Computed values

reaction Co(EtCp)* + O* → Co(cyclo[C(CHCH3)CHCHCHCH])* + OH* on Co(0001) | RPBE//rev-vdW-DF2 (remark: this method puts whole depositions too far uphill) | reaction energy with each species adsorbed separately 1.18 eV
4H-silicon carbide, substitutional tantalum impurity at the silicon site (TaSi), 4H polytype, quasicubic silicon site, +1 charge state | HSE06 (partly with r2SCAN force constants) + T-matrix (remark: not checked against measurements; the defect's scattering is probably a little low; a weak resonance can come from the cell's size; from a small supercell, whose images affect the defect strongly) | resonance frequency for phonon scattering 3.5 THz
gaseous W(NtBu)2(NMe2)2, name: bis(tert-butylimido)bis(dimethylamido)tungsten (BTBMW) | ωB97M-V//ωB97X-D3(BJ) (remark: not checked against measurements) | vertical IE 7.24 eV | adiabatic ionisation potential (AIP) 7.13 eV | adiabatic electron affinity (AEA) 0.16 eV | anion vertical detachment energy 1.24 eV
ZnTe (zinc telluride), interstitial nickel atom (Niᵢ) | r2SCAN+rVV10 with HSE06 band edges (remark: a lower state may be missing; a further charge may be stable) | maximum stable charge state, q_max 1 e | lowest stable net charge 0.00 e
decomposition of surface-bound CH₃CH₂CH₂ to surface-bound CH₃CH₂CH and hydrogen adatom on Mo(110) | harmonic transition-state theory on optB88-vdW//rev-vdW-DF2 (remark: the same calculation in rev-vdW-DF2 missed its lab check on barriers) | log10(k_f/s⁻¹) at 200 °C 7.9 | log10(k_f/s⁻¹) at 300 °C 8.8 | log10(k_f/s⁻¹) at 400 °C 9.5 | log10 of the site-normalized backward rate constant in s⁻¹ at unit coverages, 300 °C 4.7
surface step Rh(CH₃)F₅* + H* → RhF₅* + CH₄* on the (111) face of rhodium | rev-vdW-DF2 (remark: this method missed its lab check; the saddle is only one stage's, and another may be higher; a much lower path may exist; DFT didn't follow the whole path) | E_a relative to separately adsorbed reactants 1.22 eV
interstitially incorporated Sc in amorphous Si₃N₄, defect charge +2, E_F at mid-gap, mean over cells (lowest-energy site in each) | r2SCAN+rVV10 on r2SCAN geometries (remark: not checked against measurements; a learned potential made the glass; the guest binds to a flaw of the glass in some cells; an electronic state is unsure; the glass settled further in some cells) | solution energy referenced to bulk Sc -1.11 eV | dissolution energy with respect to a free Sc atom -5.31 eV
non-crystalline In-Ga oxide of metal composition In:Ga = 1:1, O atom (bonded to 1 In and 2 Ga; 3.23 Å from the defect) at an O vacancy (charge 0; the missing O was bonded to 2 In and 1 Ga; nearest metals In at 1.8 Å, In at 2.3 Å, Ga at 3.0 Å, Ga at 3.1 Å and Ga at 3.3 Å) | r2SCAN meta-GGA (remark: not checked against measurements; a learned potential made the glass; with the core hole its sign may differ) | initial-state chemical shift of the O 1s binding energy from its mean in the defect-free film -0.20 eV | change in the atom's initial-state O 1s binding energy on introducing the defect 0.16 eV
reaction Al(MeCp)(CH3)2* → Al(CH3)2* + (MeCp)* on Al/Sc-terminated Al3Sc(111) | harmonic transition-state theory on RPBE//rev-vdW-DF2 | log10(k_f/s⁻¹) at 200 °C 12.5 | log10(k_f/s⁻¹) at 300 °C 12.5 | log10(k_f/s⁻¹) at 400 °C 12.6 | log10 of the site-normalized backward rate constant in s⁻¹ at unit coverages, 300 °C 3.8 | log10 γ at 300 °C, γ = reaction probability per gas-surface collision -6.3
InGaZnO4 in P2/m, Mn on Ga's site, with its cations ordered, net spin 2 μB at charge +2 and 3 μB at charge +1 | DD-r2SCAN (remark: such values missed their lab check) | effective phonon energy ħΩ in charge state +2, along the +2/+1 configuration coordinate 36 meV | energy released on relaxing charge state +1 from the equilibrium geometry of charge state +2 to its own 1.34 eV | Huang–Rhys S of the final charge state +1 after a vertical transition at the geometry of charge state +2 32 | effective phonon energy ħΩ in charge state +1, along the +2/+1 configuration coordinate 38 meV | spectral width of the emission at T = 0 K (e⁻ capture, initial q = +2) 0.60 eV
ZrGa in I41/amd, r2SCAN structure | LAK | ρ₀λ product along a (constant mean free path approximation) 15.5 ×10⁻¹⁶ Ω m² | c-axis ρ₀λ figure of merit in the constant-mean-free-path approximation 42.5 ×10⁻¹⁶ Ω m² | ratio λ/⟨σ⟩ of mean free path to direction-averaged conductivity (constant λ) 19.6 ×10⁻¹⁶ Ω m²
gaseous GeH2Br, name: bromogermyl radical | ωB97M-V//ωB97X-D3(BJ) | Ge 4p character of the added electron's orbital in the geometry-optimised anion 51 % | Ge 4s character of the added electron's orbital in the geometry-optimised anion 19 % | Br 4p character of the added electron's orbital in the geometry-optimised anion 16 % | H 1s character of the added electron's orbital in the geometry-optimised anion 13 % | root-mean-square radius of the excess electron's orbital at the optimized anion geometry 1.9 angstrom
H-covered Si(100)-p(2×1) with all dimers doubly occupied (one H per dimer Si), Cl atom (bonded to Si of the surface) of reacted PCl3 (split into Cl2P (on Si) and Cl (on Si)), surface concentration Γ = 0.85 nm⁻² | r2SCAN+rVV10 (remark: other products may be lower) | adsorbate–surface Cl–Si bond length 2.07 angstrom | height along the surface normal, measured from the adsorbate-free slab's topmost heavy atom 1.6 angstrom
amorphous-like RuO₂ layer on Ru(0001) with 3.8 surface OH per nm² (modelling Ru's native oxide), (dimethylamino)trimethylsilane adsorbed, surface cell area 1.57 nm² | optB88-vdW//r2SCAN+rVV10 (remark: not checked against measurements; includes a change of the surface's moments; includes a rearrangement of the surface; its electronic state is in doubt; one patch of a glass that a learned potential made) | non-dissociative adsorption energy (negative if bound) -1.50 eV
process e⁻ + PdO(OH) → PdO⁻ + OH (DEA, gas phase) | CCSD(T)//ωB97X-D3(BJ) (remark: not checked against measurements) | thermochemical threshold at 0 K 1.03 eV
reaction Cu(Cp)* → Cu* + (Cp)* on Al-terminated θ-CuAl2(001) | rev-vdW-DF2 (remark: the saddle has no imaginary mode on a rigid slab; the surface itself rearranges) | length of the breaking Cu-C bond in the transition state 2.53 angstrom | Q_ads^TS (Bader, net) -1.51 e | E_ZPE(TS) − E_ZPE(IS) -0.04 eV
non-crystalline Si₃N₄ functionalized with NH₂ at 4.3 groups/nm² and NH at 4.3 groups/nm², surface N atom (bonded to 3 Si, and to O of the adsorbate; 1.5 Å below the adsorbate-free surface's top heavy atom) beside intact adsorbed O3, surface concentration Γ = 0.86 nm⁻² | PBEsol ΔSCF on r2SCAN+rVV10 geometries (remark: its lab check passed, but had no case like this; one small patch, and a learned potential made the glass; the surface is metastable, as it has a lower form; at best metastable, as a reacted form is lower) | N 1s XPS binding energy referred to the vacuum level of the surface before adsorption and calibrated to a single measured peak 404.05 eV | N 1s core-level shift with respect to the substrate line 2.89 eV
H-precovered Si(001)-(2×1), reaction site excepted, with one Ge atom in the subsurface directly under the site, reaction SiHCl3(g) → SiHCl2* + Cl* (dissociative adsorption) at the two atoms of one dimer (bare Si and bare Si), 2.36 nm² supercell | transition-state theory on r2SCAN+rVV10 (remark: this method missed its lab check on barriers) | lg(r/s⁻¹) per free surface site, gas → TS, 1 Torr, 400 °C 1.7 | lg(r/s⁻¹) per free surface site, gas → TS, 1 Torr, 600 °C 1.7 | lg(r/s⁻¹) per free surface site, gas → TS, 1 Torr, 800 °C 1.7 | lg(r/s⁻¹) per free surface site, gas → TS, 1 Torr, 1000 °C 1.7 | log10(k/s⁻¹) from the adsorbed state at 400 °C 10.5 | log10(k/s⁻¹) from the adsorbed state at 600 °C 10.8
carbon substituted for one titanium atom lying 4.2 Å beneath the aluminum-terminated (110) surface of gamma TiAl, Miller indices in the 4-atom cell setting, C relaxes out of the substitutional position | RPBE on rescaled rev-vdW-DF2 geometries (remark: the same calculation in rev-vdW-DF2 missed its lab check on pure metals) | E_sub (C from CH₄(g) − 2 H₂(g), Ti to Ti(s)) 2.90 eV
Mo/N-terminated β-Mo₂N(001) covered with atomic chlorine, supercell area of 1.08 nm² | RPBE//rev-vdW-DF2 (remark: not checked against measurements) | mean formation energy per adsorbate at 10.2 per nm², against Cl₂(g) -1.62 eV | mean formation energy per adsorbate at 11.1 per nm², against Cl₂(g) -1.49 eV
non-crystalline In-Ga oxide of metal composition In:Ga = 1:5, Ga atom (bonded to 4 O; 3.43 Å from the defect) at an O vacancy holding one H (charge +1; as H on metal; the missing O was bonded to 3 Ga; nearest metals Ga at 1.9 Å, Ga at 2.1 Å, Ga at 2.3 Å, In at 3.0 Å and Ga at 3.4 Å) | r2SCAN meta-GGA (remark: such values missed their lab check; a learned potential made the glass) | ⁷¹Ga QCC (C_Q) 12.6 MHz | asymmetry η_Q of the quadrupole coupling tensor 0.51
lone Ir atom on a free-standing graphene membrane with a divacancy, 4 of its perimeter carbon atoms being replaced by O | HSE06+rVV10 on r2SCAN+rVV10 geometries (remark: not checked against measurements; a trap on the path costs more to leave) | activation energy for penetration of the sheet from the site where it lands 1.24 eV
gaseous AuCl(PH3), name: chloro(phosphine)gold | CCSD(T)//ωB97X-D3(BJ) (remark: not checked against measurements; the ion may have a lower form) | adiabatic electron affinity (AEA) 0.23 eV | anion vertical detachment energy 1.39 eV
sapphire (aluminum oxide), substitutional antimony impurity at the aluminum site (SbAl), neutral defects, 1 × 10²⁰ cm⁻³, 300 K, RTA | HSE06 (partly with r2SCAN force constants) + T-matrix and Boltzmann transport (remark: the same calculation in r2SCAN missed its lab check; may not be converged in the phonon mesh) | upper cutoff frequency for 50% of the cumulative phonon thermal conductivity 5.0 THz | phonon mean-free-path threshold below which 50% of heat conduction occurs 34 nm
bare W(110) surface, butylsilane adsorbed, surface cell area 1.13 nm² | RPBE//r2SCAN+rVV10 (remark: not checked against measurements) | non-dissociative adsorption energy (negative if bound) -1.89 eV
the gas-phase reaction AlH2(OtBu) → AlH2 + OtBu | a collision-limit estimate on CCSD(T)//PBE0-D3(BJ) (remark: not checked against measurements) | upper bound on log10(k∞/s⁻¹) at 200 °C -36.1 | upper bound on log10(k∞/s⁻¹) at 300 °C -26.6 | upper bound on log10(k∞/s⁻¹) at 400 °C -19.9
In-Ga-Zn oxide (amorphous, 5:1:6 metal atomic ratio), In atom (bonded to 5 O; to 6 O without the defect; 2.34 Å from the defect) at an O vacancy (charge 0; the missing O was bonded to 3 In and 1 Zn; nearest metals In at 1.5 Å, Zn at 1.8 Å, In at 2.3 Å, In at 2.9 Å and Zn at 3.3 Å) | r2SCAN meta-GGA (remark: such values missed their lab check, which had only other elements; a learned potential made the glass) | ¹¹⁵In quadrupolar coupling constant C_Q 259 MHz | asymmetry η_Q of the quadrupole coupling tensor 0.62
gaseous Nb(OH)3, name: trihydroxoniobium | ωB97M-V//ωB97X-D3(BJ) | Nb 5s character of the added electron's orbital in the geometry-optimised anion 49 % | Nb 4d character of the added electron's orbital in the geometry-optimised anion 42 % | residual weight of the relaxed anion's extra-electron orbital after projecting out the occupied free-atom shells 5 % | root-mean-square radius of the excess electron's orbital at the optimized anion geometry 2.4 angstrom
non-crystalline Ga-Zn oxide of metal composition Ga:Zn = 1:1, O atom (neighbours Ga at 1.82 Å (which has 4 O), Ga at 1.94 Å (3 O), Ga at 1.96 Å (5 O); 2.8 Å from the defect) at an O vacancy (charge 0; the missing O was bonded to 3 Ga; nearest metals Ga at 1.5 Å, Ga at 1.7 Å, Ga at 2.7 Å, Zn at 3.1 Å and Zn at 3.2 Å) | HSE06 ΔSCF on r2SCAN geometries (remark: not checked against measurements; a learned potential made the glass) | ΔBE(O 1s) relative to the O mean in the defect-free film 0.14 eV
amorphous SiO₂ with 4.1 OH/nm², band of the Si-O stretch of OH bonded to Si (mixed with the motion of the slab's own bonds; the higher in wavenumber of 2 such; one mode per cell) at the reacting site before the step O-H* + SiPh(OMe)3 → O-SiPh(OMe)2* + MeOH, 1.5 nm² surface cell | DFT (PBEsol) (remark: not checked against measurements; one small patch, and a learned potential made the glass; rough, from few k-points) | IR intensity per cell summed over both in-plane directions 29 km/mol
GaN (gallium nitride), calcium–lithium defect pair (CaGa–LiGa), charge -2, Cs symmetry, local vibrational mode: the highest of 5 found about its light atoms, mainly a stretch of N-Li, in a phonon gap | r2SCAN meta-GGA (remark: its lab check passed, but had no case like this; the defect has a further local mode, which wasn't calculated; further local modes may be missing) | harmonic isotope shift for ⁷Li → ⁶Li substitution at the defect Li site 5.9 cm-1 | harmonic wavenumber shift Δν for ¹⁵N-for-¹⁴N substitution at one nitrogen atom 2.02 Å from the defect's lithium -6.9 cm-1
dissociation of adsorbed Ni(cyclo[CCHCHCHCH]) into Ni* and cyclo[CCHCHCHCH]* on Ni(111) | optB88-vdW//rev-vdW-DF2 (remark: the same calculation in rev-vdW-DF2 missed its lab check; the saddle has no imaginary mode on a rigid slab) | activation barrier relative to the adsorbed reactant 0.79 eV